DFT results

When zinc-blende germanium carbide (space group F-43m) is calculated with DFT (r2SCAN), the density is 5.886 g/cm³, the mean distance to the nearest neighbour is 1.979 Å, the lattice constant a is 4.571 Å and the mean distance from the Ge site to its 4 nearest neighbours is 1.979 Å.

We ran GFN1-xTB (tight binding) on indium gallium aluminum nitride (InGa4AlN6) (space group P3m1) ([0001] axis strained uniaxially by -3%) and found that its volume is 13.3 Å³ per atom.

When cesium silver lead iodide (CsAgPb2I6) (space group P4/mmm) is calculated with DFT (PBEsol), the hole mass (harmonic mean over directions) is 0.719 m_e.

We ran WC on Ni (space group Fm-3m) (remark: doubtful) and found that its net moment is 0.59 μB per atom. Experimentally, it has a saturation moment per atom of 0.6 μB (fcc).

We ran TPSS on HfTaO4 (space group P21/c) (remark: doubtful: it includes the strain energy of another functional's geometry) and found that its energy of formation is -3.00 eV per atom.

When Pb2TiSnO6 (space group P4mm) is calculated with DFT (PBEsol), the lowest optical phonon at the zone centre (negative if imaginary) is -90.61 cm⁻¹ and the mean electronic relative permittivity is 6.770.

When Ge2Si5C5 (space group Cm) (at 16 GPa) is calculated with DFT (LDA), the density of states within about 0.4 eV of the Fermi level is 0.250 states/eV per atom.

When In4GaAl2P7 (space group R3m) is calculated with DFT (PBE), the lattice constant a is 4.074 Å, the lattice constant c is 70.04 Å, the density is 3.958 g/cm³ and the mean distance to the nearest neighbour is 2.457 Å.

When InVS2Se2 (space group P3m1) is calculated with DFT (LDA) (remark: doubtful: it includes the strain energy of another functional's geometry), the energy of formation is -0.46 eV per atom.

We ran DFT (PBE) on HfMoN2 (space group P-6m2) and found that its volume is 10.9 Å³ per atom.

We ran DFT (PBE) on calcium gallium phosphide (CaGa2P2) (space group P6_3/mmc) and found that its shear modulus (Hill average) is 46.68 GPa, its Young's modulus (Hill average) is 112.4 GPa, its elastic constant C11 is 131.7 GPa, its elastic constant C12 is 32.41 GPa and its elastic constant C13 is 30.42 GPa.

We ran HSE06@PBE on cesium molybdenum sodium fluoride (Cs2MoNaF6) (space group Fm-3m) (+1.2% biaxial strain parallel to (111)) and found that its calculated band gap is 4.17 eV.